DFT results

## ordered BSe0.5S0.5 (R3m, No. 160)
r²SCAN+rVV10 results
density: 3.68 g/cm^3
E_hull (compound itself excluded from the hull): 31 meV/atom
cohesion energy: 4.92 eV per atom

## CsNbN2 (I-42d, No. 122)
r2SCAN meta-GGA results
density: 4.98 g/cm^3
E_hull (compound itself excluded from the hull): -237 meV/atom
cohesion energy: 5.18 eV per atom

## Sn2ClF3 (P213, No. 198)
r2SCAN meta-GGA results
density: 4.57 g/cm^3
E_hull (compound itself excluded from the hull): -16 meV/atom
cohesion energy: 3.86 eV per atom

## Na5SrSnSb (R3m, No. 160)
r2SCAN meta-GGA results
density: 3.18 g/cm^3
E_hull (compound itself excluded from the hull): 53 meV/atom
cohesion energy: 2.08 eV per atom